First-principles data

| compound | space group | method | DOS(E_F) [per eV per atom] |
|---|---|---|---|
| CaY4Te5 | I4/m | r2SCAN+rVV10 | 0.50 |